Calculated properties

When a Ga atom (bonded to 4 O at 1.79 to 1.90 Å) in a-InGaZnO₄ (low density, 5.53 g/cc) (defect-free, quenched sample 3) is calculated with LAK on r²SCAN geometries (remark: such values missed their lab check; a learned potential made the glass), the quadrupole interaction constant C_Q of the ⁷¹Ga nucleus is -16.5 MHz.